DFT results

| formula | symmetry | case | functional | remark | result |
|---|---|---|---|---|---|
| monoclinic barium carbonate | #11 | Ge_C center, 1 out of 8 | GW (G₀W₀@HSE06) | - | calculated largest energy gap near the Fermi level 6.234 eV; calculated ε(lowest unoccupied) − ε(highest occupied) 6.234 eV |
| MgHfTi2O7 | #5 | V_O^0 center (site 3 of 4), 33-atom supercell | DD-RSH-CAM | doubtful | calculated largest energy gap near the Fermi level 3.998 eV |